First-principles data

crystal	space group	case	method	remark	result
ilmenite CdSnO3	-	-1.5% biaxial (0001) strain at constant perpendicular cell length	PBEsol+D3	-	total energy per atom referenced to zero strain 7.648 meV per atom; mean in-plane stress σ_∥ (positive = tensile) -6.546 GPa
Co3NiSi8	Pm-3m	(110) biaxial strain, ε = -1.5%	PET-OMAD-S (machine-learned potential)	-	total energy per atom referenced to zero strain 6.034 meV per atom; mean in-plane stress σ_∥ (positive = tensile) -5.242 GPa
Li2PdP2O7	Imma	under uniaxial strain of +2.25% in the [100] direction, other dimensions fixed	PET-OMAD-S (machine-learned potential)	-	total energy per atom referenced to zero strain 0.728 meV per atom; uniaxial tensile stress (negative in compression) 0.779 GPa
In2PAs	F-43m	(001) biaxial strain, ε = -2.4%	GGA-PBEsol	-	total energy per atom referenced to zero strain 8.824 meV per atom; mean in-plane stress σ_∥ (positive = tensile) -2.126 GPa
Cd2STe	P3m1	-0.5% [11-20] uniaxial strain	GGA-PBEsol	-	total energy per atom referenced to zero strain 0.049 meV per atom; uniaxial tensile stress (negative in compression) -0.154 GPa
CoAl3	Pm-3m	-1.5% [111] uniaxial strain	CHGNet 0.3.0 (machine-learned potential)	-	total energy per atom referenced to zero strain 1.119 meV per atom; uniaxial tensile stress (negative in compression) -1.956 GPa
Fe8PtNi3	P-3m1	+1.5% [0001] uniaxial strain	MACE-MPA-0 (machine-learned potential)	-	total energy per atom referenced to zero strain 1.954 meV per atom; uniaxial tensile stress (negative in compression) 3.385 GPa
TiWO4	Cmmm	+1.2% biaxial strain in the (001) plane	CHGNet 0.3.0 (machine-learned potential)	doubtful: it relaxed to a cell whose proportions differ from the given one's by over 8%	total energy per atom referenced to zero strain 0.601 meV per atom; mean in-plane stress σ_∥ (positive = tensile) 1.092 GPa
BaSrHf2O6	Fm-3m	-3.6% biaxial (001) strain at constant perpendicular cell length	r²SCAN	doubtful	total energy per atom referenced to zero strain 58.80 meV per atom
ZrTiH2	Pmmm	(010) biaxial strain, ε = +2%	PET-OMAD-S (machine-learned potential)	-	total energy per atom referenced to zero strain 4.245 meV per atom; mean in-plane stress σ_∥ (positive = tensile) 3.062 GPa
VMnAl2B2	Amm2	+2% biaxial (001) strain at constant perpendicular cell length	GGA-PBEsol	doubtful	total energy per atom referenced to zero strain 10.17 meV per atom
Ta2NbSi6	C222	(001) biaxial strain, ε = +1.6%	PET-OMAD-S (machine-learned potential)	-	total energy per atom referenced to zero strain 7.454 meV per atom; mean in-plane stress σ_∥ (positive = tensile) 5.050 GPa
Ga2PAs	P3m1	-3% biaxial strain in the (10-10) plane, other dimensions held	GFN1-xTB (tight binding)	-	total energy per atom referenced to zero strain 20.98 meV per atom; mean in-plane stress σ_∥ (positive = tensile) -5.195 GPa
InGaAlP3	P3m1	-1% biaxial strain in the (0001) plane	PET-OMAD-S+D3(BJ) (machine-learned potential)	-	total energy per atom referenced to zero strain 2.149 meV per atom; mean in-plane stress σ_∥ (positive = tensile) -1.641 GPa
wurtzite GaAs	P63mc	(0001) biaxial strain, ε = -1.5%	GGA-PBEsol	-	total energy per atom referenced to zero strain 5.596 meV per atom; mean in-plane stress σ_∥ (positive = tensile) -2.625 GPa
cubic perovskite SrTiO3	-	under uniaxial strain of +2.4% in the [111] direction, other dimensions fixed	GGA-PBEsol	-	total energy per atom referenced to zero strain 6.506 meV per atom; uniaxial tensile stress (negative in compression) 7.582 GPa
Sn2GeSiO8	Pm	+1.5% biaxial strain in the (001) plane	MACE-MPA-0 (machine-learned potential)	-	total energy per atom referenced to zero strain 4.489 meV per atom; mean in-plane stress σ_∥ (positive = tensile) 4.457 GPa
ScAlN2	P3m1	+1.5% [0001] uniaxial strain	SevenNet-l3i5+D3(BJ) (machine-learned potential)	-	total energy per atom referenced to zero strain 1.085 meV per atom; uniaxial tensile stress (negative in compression) 1.970 GPa
Fe5CoB6	Amm2	(100) biaxial strain, ε = +3.6%	GGA-PBE	doubtful	total energy per atom referenced to zero strain 21.09 meV per atom
MnGa4	Im-3m	-2% uniaxial strain along [110]	CHGNet 0.3.0 (machine-learned potential)	-	total energy per atom referenced to zero strain 1.031 meV per atom; uniaxial tensile stress (negative in compression) -1.044 GPa
Co4Ni3Cu	Pmmm	under uniaxial strain of +3% in the [010] direction, other dimensions fixed	EAM (force field)	-	total energy per atom referenced to zero strain 6.590 meV per atom; uniaxial tensile stress (negative in compression) 6.075 GPa
Mg3ZnO4	Cmmm	-1.2% biaxial strain in the (001) plane	GGA-PBEsol	-	total energy per atom referenced to zero strain 3.376 meV per atom; mean in-plane stress σ_∥ (positive = tensile) -4.562 GPa
TiN	P63/mmc	+2% [11-20] uniaxial strain	CHGNet 0.3.0 (machine-learned potential)	-	total energy per atom referenced to zero strain 2.421 meV per atom; uniaxial tensile stress (negative in compression) 4.088 GPa
rock-salt ZnO	Fm-3m	+2% biaxial strain in the (111) plane, other dimensions held	rigid-ion Morse (force field)	-	total energy per atom referenced to zero strain 9.858 meV per atom; mean in-plane stress σ_∥ (positive = tensile) 8.287 GPa
Ta5MoN6	P-6m2	+2.4% biaxial strain in the (0001) plane, other dimensions held	PET-MAD-S 1.6 (machine-learned potential)	-	total energy per atom referenced to zero strain 24.76 meV per atom; mean in-plane stress σ_∥ (positive = tensile) 15.04 GPa
YScGaN3	P3m1	(0001) biaxial strain, ε = -1%	PET-OMAD-S (machine-learned potential)	-	total energy per atom referenced to zero strain 3.126 meV per atom; mean in-plane stress σ_∥ (positive = tensile) -4.391 GPa
Ge5Si3	P3m1	(0001) biaxial strain, ε = +0.5%	PET-MAD-S 1.6 (machine-learned potential)	-	total energy per atom referenced to zero strain 0.563 meV per atom; mean in-plane stress σ_∥ (positive = tensile) 0.838 GPa
RhPtCo3Al10	Pm	+2.25% biaxial strain in the (001) plane, other dimensions held	PET-OMAD-S (machine-learned potential)	-	total energy per atom referenced to zero strain 13.29 meV per atom; mean in-plane stress σ_∥ (positive = tensile) 5.775 GPa
CdHgZn2Se4	P3m1	+2% biaxial (11-20) strain at constant perpendicular cell length	RPBE	-	total energy per atom referenced to zero strain 6.627 meV per atom; mean in-plane stress σ_∥ (positive = tensile) 1.819 GPa
Ti4VCN4	R3m	-0.5% [0001] uniaxial strain	MACE-MPA-0 (machine-learned potential)	-	total energy per atom referenced to zero strain 0.258 meV per atom; uniaxial tensile stress (negative in compression) -1.758 GPa
β-Ga2O3	C2/m	(100) biaxial strain, ε = +2%	GFN1-xTB (tight binding)	-	total energy per atom referenced to zero strain 3.207 meV per atom; mean in-plane stress σ_∥ (positive = tensile) 2.127 GPa
MgCdSn2O6	R3	(11-20) biaxial strain, ε = +0.75%	SevenNet-l3i5+D3(BJ) (machine-learned potential)	-	total energy per atom referenced to zero strain 0.934 meV per atom; mean in-plane stress σ_∥ (positive = tensile) 1.602 GPa